Calculated properties

formula, case, functional, remark, result
reaction Ru(cymene)(chd)* → Ru(cyclo[C(CH(CH3)2)CHCHC(CH2)CHCH])(chd)* + H* on Ru(0001) precovered with 3.8 NH per nm², "1.59 nm² cell, chd: 1,3-cyclohexadiene, cymene: p-cymene", RPBE//rev-vdW-DF2, "the reactant is unbound in this method, so this means little", reaction barrier measured from the adsorbed reactant 1.86 eV
In–P bond cleavage in InCl₂(H₂O)-PH₂ (a cluster model of InP) by HCl in aqueous solution, "3 extra explicit H2O, [preassociated etchant] = 1 M, via initial coordination of the entering group to the metal", ωB97M-V/SMD//B3LYP-D4, this method missed its lab check; includes the metal's uptake of water; the metal may hold too few waters, free energy of the product complex with respect to the isolated reactants at 25 °C -36.7 kJ mol⁻¹
SiCH₃ adsorbed on the Ni (111) facet, -, rev-vdW-DF2, this method missed its lab check, "formation energy referenced to gas-phase CH₄, SiH₄ and H₂ -1.19 eV"
gaseous IrH2(acac)(CO)2, acac: acetylacetonate, ωB97X-D3(BJ), -, net dipole moment 2.81 D